Calculated properties

Crystal; Space group; Theory; ΔE_f [eV atom⁻¹]
Mg2Zn3S2Te3; R3m; PBEsol; -0.70